PBE gives AgPbF8 (#14) a total magnetic moment per atom of 0.02 μB/atom. r2SCAN+U gives Ca7Fe2O9 (#8) (remark: the magnetic order is undecided) a total magnetic moment per atom of 0.44 μB/atom. r²SCAN predicts that YPd2Cd (#225) has a total magnetic moment per atom of 0.00 μB/atom. PBE gives GdS (Fm-3m) a total magnetic moment per atom of 0.00 μB/atom.